Calculated properties

At the DD-PBE0 on HSE06 geometries level, Sc on Hf's site next to interstitial Cu in monoclinic HfO2 (P21/c) (charge +1, spin 1/2, about C1 symmetry, nucleus: Hf with 7 O at 2.04 to 2.27 Å, 3.76 Å from the atom with the most spin) shows a spin density integrated over the atom's Voronoi cell of 0.003 electrons.
According to transition-state theory on PBE0-D3(BJ) on r²SCAN+rVV10 geometries, one N2 molecule in amorphous Sc2O3 (remark: not checked against measurements; a learned potential made the glass; for the intact gas, which may also react with the glass; uncertain by an order of magnitude or more; a real film may be far more permeable; in some cells a lower path may be missing, or the gas is partly an ion, which semilocal DFT favours, or one of the path's saddles is unconfirmed, so the barrier may be too low) has a common logarithm of the infinite-dilution permeability in mol m⁻¹ s⁻¹ Pa⁻¹ at T = 25 °C (median of 5 supercells) of -90.9, a common logarithm of the infinite-dilution permeability in mol m⁻¹ s⁻¹ Pa⁻¹ at T = 200 °C (median of 5 supercells) of -63.0 and a common logarithm of the infinite-dilution permeability in mol m⁻¹ s⁻¹ Pa⁻¹ at T = 400 °C (median of 5 supercells) of -48.9.
According to CCSD(T)//ωB97X-D3(BJ), gaseous Ru(NMe2)2 (name: bis(dimethylamido)ruthenium) (remark: not checked against measurements; a ground state's spin is unsure) has an adiabatic electron affinity Eea of 0.99 eV and an anion VDE of 1.31 eV.
According to r²SCAN with half a core hole, an O atom (neighbours Zn at 2.06 Å (which has 5 O), In at 2.10 Å (6 O), Zn at 2.12 Å (5 O), In at 2.21 Å (6 O)) in InGaZnO4 (amorphous, quench rate = 270 K/ps) (no defects, quench #6, broadening = 1 eV, energy calibrated to expt. ZnO peak) (remark: such values missed their lab check; a learned potential made the glass) has an O K-edge onset energy (σ = 0.25 Mb) of 530.96 eV, an E_centroid (O K-edge XAS, 528–548 eV) of 538.75 eV, an O K-edge XAS peak position (1st of 3 peaks) of 533.6 eV, a position of the 2nd of 3 oxygen K-edge absorption peaks of 540.1 eV and an O K-edge XANES peak position (peak 3 of 3) of 544.9 eV.
At the rev-vdW-DF2 level, the band of the rock of CH3 bonded to N (the 2nd highest in wavenumber of 3 such; one mode per cell) at the reacting site before the step SiMe3* → SiMe2* + Me* (earlier: SiMe3(NMe2) dissociates at its bond to NMe2) on clean (111) surface of aluminum (simulation cell of 1.1 nm²) (remark: such values missed their lab check in r2SCAN+rVV10) shows a vibrational frequency in the harmonic approximation of 1121 cm-1.
According to LDA, a bilayer of MoSiGeN4 (N-Si-N-Mo-N-Ge-N from the bottom) on MoSi2N4 sliding from AbBcBbA BcCaCcB to AbBcBbA CaAbAaC stacking (sites lettered from the bottom, anions in capitals, strained to a common lattice) (remark: not checked against measurements) has a peak interlayer shear stress (out of AbBcBbA BcCaCcB stacking) of 437 MPa.
At the HSE06 on r²SCAN geometries level, lanthanum interstitial in amorphous Zr2Al2O7 (charge +3, Fermi level at the gap centre, ⟨lowest-energy site⟩ averaged over the simulation cells) (remark: not checked against measurements; a learned potential made the glass) shows a solution energy with a gas-phase La atom as reference of -8.92 eV.
At the RPBE on r²SCAN geometries level, Ge migration by the interstitial mechanism in TiC (Fm-3m) (remark: not checked against measurements) shows an activation energy for migration in three dimensions of 3.72 eV, a highest saddle-point energy along the Ge diffusion path relative to bulk Ge of 9.63 eV, a ΔE (true interstitial − most stable form, on a host atom's site) of 1.68 eV and an interstitial migration energy Em along a path that never takes a substitutional site of 2.04 eV.
According to ωB97M-V//ωB97X-D3(BJ), the gas-phase dissociation LaH(NEtMe)2 → LaH(NEtMe) + NEtMe (remark: not checked against measurements) has a dissociation energy at 0 K of 3.60 eV.
According to PBE0-D3(BJ)/SMD//B3LYP-D4, the aqueous cleavage of the Si-Si bond of SiH2(SiH3)-SiH3 (a cluster model of silicon) by water (2 further explicit waters, in pure water, an alternative to the lowest path found, direct path with no adduct) (remark: this method missed its lab check; rough, as a constrained structure stands in for a saddle) has a largest free energy barrier at 25 °C measured from the reactants or any preceding minimum of 162.0 kJ/mol.
According to r²SCAN ΔSCF on r²SCAN+rVV10 geometries, a surface Ir atom (bonded to 9 Ir, and to I of the adsorbate; 0.1 Å above the adsorbate-free surface's top heavy atom) beside intact adsorbed HI on bare Ir(111) (coverage 0.98 per nm²) (remark: its lab check passed, but had no case like this; at best metastable, as a reacted form is lower) has an Ir 4f7/2 core-level binding energy relative to EF (calibrated against one experimental peak) of 60.57 eV, an iridium 4f7/2 core-electron binding energy shift (ΔCEBE) from the same level in the substrate of -0.23 eV, an initial-state contribution to the Ir 4f7/2 core-level shift relative to the substrate peak of -0.31 eV and a final-state component of the Ir 4f7/2 CLS (referenced to the substrate line) of 0.08 eV.
According to RPBE, Re on W's site next to interstitial H in 2H-WSe2 (P63/mmc) (2H polytype, at the measured lattice, charge 0, C2v symmetry, local vibrational mode: the highest of 3, an asymmetric W-H-W stretch) has a vibrational frequency in the harmonic approximation of 1379 cm-1.
According to TASK on r²SCAN+rVV10 geometries, a wurtzite-phase AlN(0001) layer between two platinum (111) contacts held at the same potential (8 cation planes thick, fcc Pt strained to fit the film, abrupt single-domain model, with 1/3 H added for each outermost cation at its top interface, at the top electrode) (remark: the same calculation in r2SCAN+rVV10 missed its lab check; an electrode reconstructed; includes any change in the interface's bonding) has an electron barrier with polarization pointing away from the electrode minus that with it pointing toward the electrode of -0.05 eV.
According to r²SCAN+rVV10 on r²SCAN geometries, rhodium interstitial in amorphous GeSe (midgap Fermi level) (remark: not checked against measurements; a learned potential made the glass) has a lowest-energy charge state of 0.00 e.
According to RPBE-D3//r²SCAN+rVV10, OH adsorbed on GaN(10-10), with one OH on each top Ga and one H on each top N (coverage 1.01 per nm², reacted: OH2 (with H from the surface, unbound)) (remark: not checked against measurements; other products may be lower) has an adsorption energy with surface reaction, referenced to the gas-phase molecule (exothermic negative) of -1.00 eV.
According to HSE06, an O vacancy near the Al2O3/As-terminated GaAs(001) interface (1.8 Å from the upper As-terminated (001) face of GaAs, interface 1, into amorphous Al2O3, 3 Al bonded) (remark: one site in one model; one charge is only metastable; the glass itself may hold the carrier; this method missed its lab check; includes rebonding) has a configuration-coordinate difference ΔQ between the 0 and -2 charge states of 13.8 amu^½ Å.
According to r²SCAN ΔSCF, an O atom (of a hydroxyl; neighbours In at 2.26 Å (which has 6 O), In at 2.37 Å (6 O), In at 2.39 Å (5 O); H at 0.973 Å; 0.97 Å from the defect) at interstitial H (charge -1; as a hydroxyl; nearest metals Zn at 2.6 Å, In at 2.7 Å, Ga at 2.8 Å, In at 2.9 Å and In at 2.9 Å) in non-crystalline In–Ga–Zn oxide with [In]:[Ga]:[Zn] = 5:1:6 (remark: a learned potential made the glass; it may ionize in a larger cell; metals trap two of the electrons, and in HSE06 such forms are almost never as stable as charge +1; without the cell's charged background, about 0.2 eV higher per unit of positive charge) has an O 1s core-level binding energy shift relative to the O average in the defect-free film of 0.84 eV.
At the r²SCAN molecular dynamics level, the recoil ejection of TiCl3 from the surface of bare TiN(100) modified by 3:1 Cl-for-N replacement (5.6/nm²) (outward normal recoil of the entire TiCl3 group, E = 0.7788 eV (2 Ti-Cl bonds to the substrate, Ti depth 1.39 Å from the topmost atom), 0.71 nm² lateral cell, 0 K, 1 trajectory, ejected fragment = kicked atoms + ligands carried along − any that split off) (remark: may be off, as the trajectory didn't conserve energy well) shows a rise of the departing fragment at a time of 66.94 fs of 0.51 angstrom, a rise of the departing fragment at a time of 210.09 fs of 1.00 angstrom, a rise of the departing fragment at a time of 381.32 fs of 1.50 angstrom and a rise of the departing fragment at a time of 541.31 fs of 2.00 angstrom.
At the HSE06-D3(BJ) on r²SCAN+rVV10 geometries level, a single Ar atom on a freestanding 1H-MoSe2 monolayer with one Se vacancy in the top surface (remark: r2SCAN+rVV10 missed its lab check on the few such cases measured; bonds of the sheet break open; new bonds form within the sheet; partly strain, at r2SCAN+rVV10's lattice constant) shows a ΔE (free gas → permeation TS) of 7.53 eV and an Eb for crossing the sheet from the upper-side physisorption well of 7.72 eV.
At the r²SCAN+rVV10 level, trisilylamine adsorbed on fluorinated anatase TiO2(101), with 5.2 terminal F and 5.2 bridging F per nm² (coverage 0.86 per nm², intact) (remark: the gap nearly closes, so it's sensitive to the cell and method; at best metastable, as a reacted form is lower in r2SCAN+rVV10) shows a shortest nonbonded Si···F distance between adsorbate Si and surface F of 3.17 angstrom.
At the rev-vdW-DF2 level, the reaction Hf(N(CH3)2)4* + H* → Hf(N(CH3)2)3* + HN(CH3)2* on Hf/N-terminated HfN(100) (remark: the saddle is only one stage's, and another may be higher; DFT didn't follow the whole path) shows a Hf–N distance in the transition state, breaking bond of 2.26 angstrom, a forming N-H bond distance at the TS of 1.25 angstrom, a magnitude of the imaginary vibrational wavenumber at the saddle point, slab kept rigid of 1144 cm-1, a total net Bader charge of the adsorbed species in the TS geometry of -0.54 e and a change in forward activation energy on including zero-point energy of 0.03 eV.
According to r2SCAN, a Sr dopant on a Zr site in HZO (HfZrO4) (Cmmm) has a number of unpaired electrons per defect of charge 0 of 0.0, a number of unpaired electrons per defect of charge -1 of 1 and a number of unpaired electrons per defect of charge -2 of 0.0.
At the RPBE//rev-vdW-DF2 level, CH3CH(CH3)NH on the (001) face of Al/Cu-terminated η2-CuAl in the b < c < a setting (remark: the same calculation in rev-vdW-DF2 missed its lab check) shows a formation energy referenced to gas-phase CH4, NH3 and H2 of 1.85 eV.
According to transition-state theory on HSE06-D3(BJ)//r²SCAN+rVV10, the reaction CH3* + H* → CH4(g) (recombinative desorption) at two bonded surface atoms (Ga-CH3 and N-H) on otherwise clean GaAs(110) surface (surface supercell of 1.35 nm²) (remark: r2SCAN+rVV10 missed its lab check on barriers) has a common logarithm of the reaction rate constant over the barrier (s⁻¹) at T = 400 °C of -1.5, a common logarithm of the reaction rate constant over the barrier (s⁻¹) at T = 550 °C of 1.2 and a common logarithm of the reaction rate constant over the barrier (s⁻¹) at T = 700 °C of 3.0.